rhombohedral Sn4AuPd2 [R-3m]
functional: GGA-PBEsol
lowest ω_opt(Γ) (< 0 if imaginary): 48.91 cm-1

tetragonal NiPd4Mg5 [P4/mmm]
functional: MACE-MPA-0 (machine-learned potential)
remark: doubtful: it relaxed to a cell whose proportions differ from the given one's by over 8%
lowest ω_opt(Γ) (< 0 if imaginary): 58.62 cm-1

tetragonal BiAlSr2O6 [I4/m]
functional: GGA-PBEsol
lowest ω_opt(Γ) (< 0 if imaginary): -49.83 cm-1

monoclinic NbZr2Se6 [C2/m]
functional: rVV10
lowest ω_opt(Γ) (< 0 if imaginary): 53.20 cm-1

Cd2SnO4 [C2/m]
functional: GGA-PBEsol
lowest ω_opt(Γ) (< 0 if imaginary): 72.86 cm-1

orthorhombic SnRh6Mg5 [Cmmm]
functional: GGA-PBEsol
lowest ω_opt(Γ) (< 0 if imaginary): 83.38 cm-1

tetragonal TiScP [P4/nmm]
functional: PET-OMAD-S (machine-learned potential)
lowest ω_opt(Γ) (< 0 if imaginary): 190.0 cm-1

orthorhombic SnCoTi [Pnma]
functional: SevenNet-l3i5 (machine-learned potential)
lowest ω_opt(Γ) (< 0 if imaginary): 62.32 cm-1